First-principles data

According to DFT-PBEsol, PbSi$_3$C$_4$ (11$\bar{2}$0) [P3m1] (t$_{film}$ = 4.8 Å) has a mean distance to the closest neighbouring atom of 1.848 Å, an extent of the slab's atomic coordinates along the surface normal of 4.259 Å and a shortest interatomic distance of 1.660 Å.

At the DFT-PBEsol level, the O$_{\mathrm{i}}^{0}$ defect in Zn$_3$CdMg$_2$Te$_6$ [P3m1] (36-atom supercell) shows a maximum host-atom displacement of 0.718 Å.

According to PET-OMat-S (machine-learned potential), TaRuN [P4/nmm] (remark: without LO-TO splitting) has an ω$_{max}$(Γ) of 578 1/cm.

At the DFT-PBE level, a neutral In vacancy in AgZn2InSe4 [P1] (32-atom cell) shows a calculated widest gap in the density of states around E$_F$ of 0.385 eV and a calculated HOMO-LUMO energy gap ΔE$_{HL}$ of 0.000 eV.

At the GLLB-SC level, SnGe2SeTe2 [P3m1] shows an effective mass of electrons of 0.36 m_0.

At the HSE06@PBE level, Zn$_2$CdTe$_3$ (100) [I$\bar{4}$m2] (t$_{film}$ = 11.0 Å) shows a calculated band gap of 2.30 eV.

According to HSE03, GaAl3B2As5P [Cm] (remark: doubtful: it includes the strain energy of another functional's geometry) has an alloy formation enthalpy from the Cm parent compounds GaAl$_3$B$_2$P$_6$ and GaAl$_3$B$_2$As$_6$ of 20.96 meV atom⁻¹.

At the DFT-PBEsol level, ordered AlAs$_{0.75}$P$_{0.25}$ [P6$_3$mc] shows a harmonic average of the effective mass of holes over crystal directions of 0.318 m_0 and an alloy formation enthalpy from the P63mc parent compounds AlAs and AlP of 2.870 meV atom⁻¹.

At the PET-OMat-S (machine-learned potential) level, Sn6Ge3Pb2Si [C2] shows a modulus of rigidity (Hill average) of 21.53 GPa, an E$_{VRH}$ of 54.45 GPa, a highest Γ-point phonon frequency of the simulation cell of 302.2 1/cm and an alloy formation enthalpy from the P$\bar{4}$m2 parent compounds Sn$_2$GeSi and Sn$_2$GePb of 8.471 meV atom⁻¹.

According to optB88-vdW, Pt$_3$SeS$_5$ [P3m1] has a mean density of states in a window of roughly ±0.4 eV centred on E$_F$ of 0.146 states/eV per atom.

According to DFT-PBEsol, B20 RuGe (001) (t$_{film}$ = 9.7 Å) has a surface energy γ of 1.92 J/m2.

At the DFT-r2SCAN level, La3Y3Nb2O14 [C2] shows an average distance d$_{avg}$ from La to the 7 nearest atoms of 2.506 Å and an average distance d$_{avg}$ from Y to the 7 nearest atoms of 2.397 Å.

At the vdW-DF-C09 level, the (0001) surface of Zr3C2 [R-3c] (10.7 Å film) shows a vacuum work function of 3.51 eV.

According to HSE06@PBE, the (11-20) surface of Al2PAs [P3m1] (9.9 Å film) has an electron affinity of 3.62 eV.

According to PBE+D3(BJ), a sheet of ε-InSe [P-6m2] (3 layers) has an E$_{vac}$ − E$_{VBM}$ of 5.48 eV.

According to DFT-PBE, ordered Sc$_{0.5}$Al$_{0.5}$N [R$\bar{3}$m] has an atomic volume of 10.0 A^3/atom.